Calculated properties

Crystal  Space group  System  Functional  Maximum dynamically screened moment of a d shell in the paramagnetic state [Bohr magnetons]  max. d-shell μ_inst [Bohr magnetons]  Quasiparticle mass enhancement
FeB-type manganese monoboride  Pnma  uniaxial [010] strain of +1.5%, laterally clamped  PBEsol+DMFT  1.196  2.197  3.084
PtTe₆VZr  Cm  -  PBEsol+DMFT  1.805  2.430  2.828